First-principles data

Task: estimate the PET-OMAD-S (machine-learned potential) result for BaSrW2O8 (I-4).
Answer: shear modulus (Hill average) 27.08 GPa, Young's modulus (Hill average) 71.25 GPa, highest zone-centre vibration of the computed cell 910.4 cm⁻¹, energy of mixing from BaWO4 and SrWO4 in the I41/a structure 8.918 meV/atom, Poisson's ratio (Hill average) 0.316 and longitudinal speed of sound in a polycrystal 3.952 km/s